Calculated properties

With DFT-r2SCAN, we obtain for Mg5TiAu6 (Immm, #71) (remark: metallic, and in good metals electrons carry most of the heat) a bulk over shear modulus of 2.56, a longitudinal sound speed of 3.71 km/s, a transverse sound speed of 1.88 km/s, a mean sound speed of 2.11 km/s, a Debye temperature of 242 K and a minimum lattice thermal conductivity of 0.62 W/(m K).
With DFT-r2SCAN, we obtain for LaIn(PO4)2 (P-3, #147) a distance to the next conduction band of 0.03 eV, a hole mass of 2.7 m_e, a hole density of states mass of 5.4 m_e, an effective density of valence states at 300 K of 3.2e+20 per cm³ and a distance to the next valence band of 0.00 eV.